Calculated properties

Formula & System & Method & Remark & Result \\
\hline
nitrogen vacancy near the interface of (1-100)-oriented GaN with SiO$_2$ & distance from interface 1 into GaN = 1.7 Å, 4 bonds to Ga & HSE06 & one site in one model; one charge is only metastable; includes a wider rearrangement of the stack; this method missed its lab check & transition level above valence band of GaN (-1/-2) 4.27 eV; transition level below conduction band of GaN (-1/-2) -1.05 eV; transition level above valence band of amorphous SiO2 (-1/-2) 5.16 eV; transition level below conduction band of amorphous SiO2 (-1/-2) 2.31 eV \\
the reactant complex of the gas-phase protolysis W(OH)Cl5 + H2O → W(OH)2Cl4 + HCl & singlet & ωB97X-D3(BJ) & - & W-Cl distance (bond that the reaction breaks) 2.38 Å; W-Cl Mayer bond order (bond that the reaction breaks) 0.90; H-O distance (bond that the reaction breaks) 0.97 Å; H-O Mayer bond order (bond that the reaction breaks) 0.96; W-O distance (bond that the reaction forms) 3.88 Å; W-O Mayer bond order (bond that the reaction forms) 0.03 \\
non-crystalline ZnSnO$_3$ & reaction Sn-O + HF → Sn-F + H-O of one molecule with one Sn-O bond, single bond site chosen for a low-lying transition state (Sn–O, 2 Å), Sn attacked with 5 O bonded, O leaving with 2 Sn and 1 Zn bonded at 126° and 132° to the bond, in the final (product) state & r2SCAN+rVV10 & a learned potential made the glass; the molecule falls apart with no barrier; the attacked bond doesn't fully break & distance from the attacked Sn to the leaving O 2.14 Å; distance from the attacked Sn to the molecule's F 2.10 Å; distance from the molecule's F to the transferred H 2.06 Å; distance from the leaving O to the transferred H 1.00 Å \\
Ge(100)-(2×1), with one OH and one H on each dimer, and every OH on the same side of the row & band of the C-C stretch of CH3 bonded to C (mixed with the rock of CH3 bonded to C; the 3rd highest in wavenumber of 3 such; one mode per cell) at the reacting site after the step O-H* + Hf(NEtMe)4 → O-Hf(NEtMe)3* + HNEtMe, 1.3 nm² cell & r2SCAN+rVV10 & the product may have lower forms & harmonic wavenumber 907 cm-1; harmonic wavenumber with D in place of H 731 cm-1 \\
interstitial O near the interface of amorphous Al2O3 on amorphous InGaZn4O7 & 4.4 Å into the amorphous Al2O3 from interface 1, bonded to 3 Al at charge +2, bonded to 4 Al at charge -2, Fermi level at the VBM of amorphous InGaZn4O7, against O2 molecules & HSE06 & one site in one model; the defect moves or rebonds away from this site; its depth differs with its charge; not checked against measurements & formation energy (charge +1) 0.10 eV \\
Al_Co substitutional defect at the Σ5 (310)[001] symmetric tilt GB in CoSi$_2$ (fluorite) & 0.89 nm² per solute atom & r²SCAN & not checked against measurements; the fracture surfaces are metastable; the host has moments that may be an artifact & Rice-Wang change in the work of separation per solute atom (negative if embrittling) (solute at its most stable site on either fracture surface) -0.63 eV \\
surface-hydroxylated m-HfO$_2$(-111) (2.3 OH_t and 2.3 OH_br per nm²) & Cl atom (bonded to W; accepting an H bond from O; one of 2 alike) of intact adsorbed WCl6, coverage 0.76 × 10¹⁴ cm⁻² & r2SCAN on r2SCAN+rVV10 geometries & at best metastable, as a reacted form is lower; a bond of the surface opens & Bader charge of Cl (ground state) -0.45 e \\
hydroxylated (001) surface of anatase TiO$_2$ with 4.7 terminal OH groups per nm² & adsorbed product of the step O-H* + O-Ti(C5H5)(NMe2)2* → (O)2Ti(C5H5)(NMe2)* + HNMe2 (earlier: TiCp(NMe2)3 binds at O-H and loses NMe2 as HNMe2), coverage 0.78 × 10¹⁴ cm⁻² & r2SCAN on r2SCAN+rVV10 geometries & the real surface's full reconstruction is left out; the product may have lower forms & shift of the vacuum level by the adsorbate (relative to the adsorbate-free surface) -0.63 eV \\
gaseous GeMeCl3 & name: trichloro(methyl)germane & G0W0@ωB97X-D3(BJ)//ωB97X-D3(BJ) & - & binding energy of occupied level 1 (counted from the highest, with levels of like energy grouped) 11.8 eV; binding energy of occupied level 2 (counted from the highest, with levels of like energy grouped) 12.0 eV; binding energy of occupied level 3 (counted from the highest, with levels of like energy grouped) 12.5 eV; binding energy of occupied level 4 (counted from the highest, with levels of like energy grouped) 14.0 eV; binding energy of occupied level 5 (counted from the highest, with levels of like energy grouped) 15.6 eV; binding energy of occupied level 6 (counted from the highest, with levels of like energy grouped) 18.0 eV \\
Mo(110) (clean surface) & Cl atom (in Cl3Ta; bonded to Ta, and to Mo of the surface) of reacted TaCl5 (split into Cl3Ta (on Mo) and 2 × Cl (on Mo)), coverage 0.89 × 10¹⁴ cm⁻² & PBEsol ΔSCF on r2SCAN+rVV10 geometries & not checked against measurements; other products may be lower & core-level Cl 2p3/2 binding-energy shift (relative to Cl bonded to Ta in gaseous TaCl5, a mean over 5 such atoms, after adding the adsorbate-free surface's work function) -1.85 eV \\
silicon dangling bond with two Si neighbors and one O neighbor, near the interface between Si(001) and HfO$_2$ & 0.4 Å into the Si from interface 1, the upper (001) face of Si against HfO2, total charge 0, reaction: Si-F + H2O → Si-OH + HF & r2SCAN + transition-state theory with a kT/h prefactor & one path at one site in one model; an end point may not be fully relaxed; more than one step, with one saddle converged; not checked against measurements & log10 of the zero-point-corrected forward rate per second (at 125 °C) 4.6; log10 of the zero-point-corrected forward rate per second (at 400 °C) 8.2 \\
Hf$_{0.5}$Zr$_{0.5}$O$_2$:(La,Cl) in the polar Pca2₁ phase, 6.25% cation-site La and 3.12% anion-site Cl & zero stress, single Hf$_{15}$Zr$_{15}$La$_2$O$_{62}$Cl$_2$ SQS, lowest-energy unconstrained switching path found, 32 f.u. reversed & r2SCAN+rVV10 & not checked against measurements & switching barrier 37.6 meV per formula unit \\